crystal; space group; method; remark; result
NdNiBr; P-3m1; HSE06 hybrid DFT; 4f levels left out; theoretical least direct gap 0.45 eV
KNbS₅; P2₁/c; r²SCANh; -; "theoretical least direct gap 2.23 eV; theoretical band gap with spin-orbit coupling 2.18 eV; density 2.90 g/cm³; energy above competing phases -3 meV/atom"
BaCa₂O₃; P-3m1; HSE06 hybrid DFT; -; theoretical least direct gap 4.07 eV
Ag₂MgGeO₄; Pmn2₁; HSE06 hybrid DFT; -; theoretical least direct gap 2.24 eV
NiRhTeO₆; P4₂nm; r²SCAN+U; -; theoretical least direct gap 0.23 eV
cubic spinel ZnIn₂O₄; -; HSE06 hybrid DFT; -; "theoretical least direct gap 2.97 eV; theoretical band gap with spin-orbit coupling 2.95 eV"
CuGeAsS; Pca2₁; HSE06 hybrid DFT; -; "theoretical least direct gap 1.25 eV; theoretical band gap with spin-orbit coupling 0.99 eV"
CaHf₄N₆; Cmcm; PBE0; -; "theoretical least direct gap 2.29 eV; theoretical band gap with spin-orbit coupling 2.29 eV; density 9.99 g/cm³; energy above competing phases -3 meV/atom"